When monoclinic Al3 Cu1 Lu2 [Cm, #8] is calculated with r2SCAN+SOC, the formation energy is -0.48 eV/atom. When Pb2SnS2Te [P-3m1] is calculated with MACE-MPA-0 (machine-learned potential), the formation energy is -0.44 eV/atom. When monoclinic V6C5 [C2/m, #12] is calculated with PET-OMAD-S (machine-learned potential), the formation energy is -0.65 eV/atom. When CdIn2GeN4 [I-42m] is calculated with r2SCAN+rVV10+SOC, the formation energy is -0.14 eV/atom. When monoclinic K2 Se1 Sn1 Te3 Zn1 [Cm, #8] is calculated with MACE-MPA-0 (machine-learned potential), the formation energy is -0.65 eV/atom. We ran r2SCAN meta-GGA on tetragonal Au1 Pd2 Sc3 [P4/mmm, #123] and found that its formation energy is -0.91 eV/atom. We ran PET-OMat-S+D3(BJ) (machine-learned potential) on As2S3 [Pnma] and found that its formation energy is -0.20 eV/atom. As measured, As2S3 (amorphous) has a formation enthalpy of -66.9 kJ/mol (298.15 K). When monoclinic As1 Be2 Ge2 P3 [C2, #5] is calculated with PET-OMat-S (machine-learned potential), the formation energy is -0.26 eV/atom. We ran HSE06 hybrid DFT on tetragonal As1 La1 O1 Ru1 [P4/nmm, #129] (remark: doubtful: it includes the strain energy of another functional's geometry) and found that its formation energy is -2.06 eV/atom. We ran DFT-LDA on Ru2PtPd [P4/mmm] and found that its formation energy is 0.17 eV/atom. We ran DFT-LDA on MoAl5 [R-3c] and found that its formation energy is -0.24 eV/atom. When Mg2AlIn3O8 [R-3m] is calculated with GGA-PBEsol, the formation energy is -2.16 eV/atom. We ran PET-OMat-S (machine-learned potential) on phi-AgIn2 [I4/mcm] and found that its formation energy is -0.03 eV/atom. We ran r2SCAN+rVV10 on TiTa2NbC2 [Pm] and found that its formation energy is -0.71 eV/atom. We ran HSE06 hybrid DFT on tetragonal As2 Sn2 Ti1 Zr1 [P4mm, #99] and found that its formation energy is -0.44 eV/atom. When cubic Al1 Au1 Sc1 Zn1 [F-43m, #216] is calculated with HSE06 hybrid DFT, the formation energy is -0.57 eV/atom.